Compound; Case; Method; Remark; Binding energy (positive if bound) relative to a free OH radical, Fermi level at the VBM of Ge [eV]; Eb relative to an isolated OH radical (positive if bound), EF at midgap of Ge [eV]; Eb relative to an isolated OH radical (positive if bound), EF at the conduction-band minimum of Ge [eV]
•Ge(Ge)_3 with added OH near the interface between Al2O3 and Ge(001); 0.3 Å into the Ge from interface 1, the upper (001) face of Ge against Al2O3; r2SCAN; "one site in one model; includes a wider rearrangement of the stack; the site was built around H, so may be tight; a lower structure may be missing; the passivant also bonds to other atoms; not checked against measurements"; 2.81; 2.94; 3.07